Calculated properties

Task: estimate the r2SCAN meta-GGA result for InS$_{3}$Y (P2$_{1}$/m).
Answer: volume 27.8 Å³ per atom

Task: estimate the PBE0 result for tristrontium aluminate (R$\bar{3}$).
Answer: volume 15.3 Å³ per atom

Task: estimate the r2SCAN meta-GGA result for AlCdCuTe$_{3}$ (C222$_{1}$).
Answer: volume 29.8 Å³ per atom

Q: What does DFT (PBEsol) give for yttrium nickel borocarbide (I4/mmm)?
A: The volume is 10.6 Å³ per atom.